Calculated properties

Formula; Case; Functional; Remark; IR intensity per cell with the field normal to the surface [km/mol]
(101) surface of α-cristobalite SiO2 with 4.9 Q³ silanols/nm²; "band of the O-H stretch of weakly hydrogen-bonded OH bonded to Si (the lower in wavenumber of 2 such; one mode per cell) at the reacting site after the step O-H* + HfCl4 → O-HfCl3* + HCl, 1.6 nm² per periodic cell"; rev-vdW-DF2; "not checked against measurements; the product may have lower forms"; 120
Si(110), with one H on each top Si atom; "band of the rock of CH3 bonded to Si (mixed with the antisymmetric Si-C stretch of CH3 bonded to Si; the 2nd highest in wavenumber of 3 such; 2 modes per cell) at the reacting site after the step Si-H* + SiMe3(NMe2) → Si-SiMe3* + HNMe2, 1.3 nm² cell"; DFT-PBEsol; "not checked against measurements; the product may have lower forms"; 0.6